DFT results

rhodium interstitial in amorphous CaMgSi₂O₆, total charge +1, sample mean over the set of cells; r²SCAN (remark: a learned potential made the glass); Bader charge of Rh at the start of migration: 0.54 e; N↑ − N↓ in the initial state of migration: 1 μB; nearest-neighbor distance of Rh in the initial state of migration: 2.09 Å; distortion energy of the amorphous matrix in the initial state of migration: 1.34 eV